Computed values

According to LAK on r2SCAN geometries, a Ga atom (bonded to 4 O; 3.74 Å from the defect) at an O vacancy (charge 0; the missing O was bonded to 1 In, 2 Ga and 1 Zn; nearest metals Zn at 1.5 Å, Ga at 1.7 Å, Ga at 2.3 Å, In at 2.4 Å and Ga at 3.7 Å) in a-InGaZnO$_{4}$ (low density, 5.53 g/cc) (remark: such values missed their lab check; a learned potential made the glass) has a ⁷¹Ga quadrupolar coupling constant C_Q of 21.1 MHz.
At the r2SCAN molecular dynamics level, one impact of a neutral 15 eV Ar atom on rearranged form of amorphous SiO2 with F (incident along the normal, aimed at a point 0.1 Å from the middle of the widest gap between the top atoms, on a line that passes 1.84 Å from F 0.5 Å below the top and 1.56 Å from O 1.2 Å below the top, slab at 0 K, depths below the host's highest atom, negative above it) (remark: the total energy wasn't well conserved; one trajectory, not a mean; a learned potential made the glass) shows a slab kinetic energy at 522.5 fs of 3.25 eV, a slab kinetic energy at 564.5 fs of 2.53 eV and a slab kinetic energy at 606.5 fs of 2.36 eV.